Calculated properties

bare W(110), surface W atom (bonded to 10 W, and to C of the adsorbate; level with the adsorbate-free surface's top heavy atom; one of 3 alike) beside the adsorbed product of the step AlMe* → Al* + Me* (earlier: AlMe3 monomer dissociates at its bond to Me, then the fragment gives Me to the face), coverage 0.88 per nm² by r2SCAN on r2SCAN+rVV10 geometries (remark: the product may have lower forms) -> ground-state Bader charge of W 0.20 e, Bader charge on W in the core-hole state, including the charge of the hole -0.39 e